- MgZn2O3 (magnesium zinc oxide) (Cmc21, #36), Cmc21 ordering, 56% unlike pairs: DFT-PBE energy relative to the Cmc21 order with 33% unlike pairs -2.755 meV/atom